{"formula": "rhombohedral Po2SbTl", "sg": "R-3m", "xc": "r²SCAN with spin-orbit coupling", "inversion energy by r2SCAN (negative if inverted) [eV]": 0.22}
{"formula": "orthorhombic BeLaN2", "sg": "Immm", "xc": "r²SCAN with spin-orbit coupling", "inversion energy by r2SCAN (negative if inverted) [eV]": -0.47}
{"formula": "tetragonal PbSe2", "sg": "I4/mcm", "xc": "r²SCAN with spin-orbit coupling", "inversion energy by r2SCAN (negative if inverted) [eV]": 0.90}
{"formula": "trigonal GePb2Se3", "sg": "P-3m1", "xc": "r²SCAN with spin-orbit coupling", "inversion energy by r2SCAN (negative if inverted) [eV]": -0.01}